Computed values

formula & symmetry & system & method & electron affinity [eV] & experiment \\
\hline
Ga3Te2S & - & free-standing 2D crystal & PBEsol & 3.61 & - \\
trigonal ordered Mg0.5Cd0.5Te & P3m1 & (11-20)-oriented surface, 9.2 Å film & WC & 3.35 & - \\
thortveitite-type In2Ge2O7 & C2/m & (110)-oriented surface, 10.5 Å film & PBE0@PBE & 5.07 & - \\
rhombohedral Al2O3 & R3m & (11-20)-oriented surface, 7.6 Å film & LDA & 3.88 & Al2O3 (phase not stated): electron affinity 1.35 eV \\